Simulation summary

Task: estimate the r2SCAN+U+rVV10 result for triclinic W₂OF₈ [P1].
Answer: E_above_hull 36 meV per atom and density 6.12 g/cm³

Task: estimate the r2SCAN result for orthorhombic La₃Ge₄ [Cmcm].
Answer: mean Bader atomic volume of lanthanum 24.1 Å3 and mean Bader atomic volume of germanium 27.2 Å3

Task: estimate the r2SCAN result for tetragonal La₂MgPd₃As₄ [P4̄m2].
Answer: imaginary part of the dielectric constant due to interband transitions at 3 eV 14 and imaginary part of the dielectric constant due to interband transitions at 5 eV 7.4

Q: What does r2SCAN+rVV10 give for monoclinic GdInBr₆ [C2]?
A: The E_above_hull is 28 meV per atom, the E_coh per atom is 3.51 eV per atom and the density is 4.74 g/cm³.

Task: estimate the r2SCAN+rVV10 result for orthorhombic La₂NiSe [Cmcm].
Answer: enthalpy of formation -1.19 eV per atom

Task: estimate the r2SCAN result for Sc6CoGa5 [Cmmm].
Answer: mean atomic volume 18.2 Å^3/atom

Task: estimate the r2SCAN result for Ba3ZnGa2 [Cmmm].
Answer: elastic stiffness constant C11 51.1 GPa, elastic stiffness constant C12 6.8 GPa, elastic stiffness constant C13 17.5 GPa, elastic stiffness constant C22 51.8 GPa, elastic stiffness constant C23 17.1 GPa and elastic stiffness constant C33 40.1 GPa

Q: What does r2SCAN give for tetragonal CaPdZnSi₂ [I4̄m2]?
A: The mean imaginary part of the interband dielectric function from 800 to 2500 nm is 20.

Task: estimate the r2SCAN result for monoclinic Y₈IrPd₂ [C2/m].
Answer: magnetic polarization J 0.020 T and spin polarization ratio at the Fermi level 0.0 %

Q: What does r2SCAN+rVV10 shifted to the HSE06 gap give for rhombohedral K₄CdCl₆ [R3̄c]?
A: The direct absorption edge (α = 1 μm⁻¹) is 5.85 eV, the calculated absorption threshold measured from the band-gap energy is 0.32 eV, the direct absorption edge (α = 10 μm⁻¹) is 6.24 eV, the linear absorption coefficient (direct transitions, 589 nm) is 0.00 per μm and the ideal solar cell efficiency η (thickness L = 0.5 μm, direct absorption) is 0.0 %.

Q: What does r2SCAN+U give for rhombohedral CsTl₂V₃F₁₂ [R3̄m]?
A: The magnetic moment at the V site is 1.52 Bohr magnetons.

Task: estimate the r2SCAN result for rhombohedral ScHfAs₂ [R3̄m].
Answer: Sc-site V_zz 0.38 ×10²¹ V/m², Sc-site field-gradient asymmetry parameter 0.00, size of the Sc NMR quadrupolar coupling C_Q 2.04 MHz, highest NQR transition frequency for Sc 0.438 MHz, Hf-site V_zz -2.86 ×10²¹ V/m² and Hf-site field-gradient asymmetry parameter 0.00

Task: estimate the HSE06 result for Fr3AmF8 [I4/mmm].
Answer: calculated band gap 2.33 eV

Q: What does r2SCAN give for orthorhombic SrMg₄In [Pmma]?
A: The lightness in the CIE L*a*b* color space is 89, the redness (a*) is 0.00, the b* coordinate in CIELAB colour space is -3 and the CIELAB chroma is 3.

Q: What does r2SCAN+SOC give for rhombohedral HfNCl [R3̄m]?
A: The spin splitting ΔE_VB is 0.00 meV, the spin-splitting parameter α of the valence band is 0.00 eV Å, the spin-splitting energy ΔE (CB) is 0.00 meV and the SOC-induced spin-splitting parameter α (conduction band) is 0.00 eV Å.

Q: What does r2SCAN give for orthorhombic Y₃Mg₂Ru [Cmmm]?
A: The imaginary part of the dielectric constant due to interband transitions at 3 eV is 9.8 and the imaginary part of the dielectric constant due to interband transitions at 5 eV is 6.6.